DFT results

r2SCAN gives CsCaTaO₄ (cesium calcium tantalum oxide) in I4̄ an E_f of -2.88 eV per atom.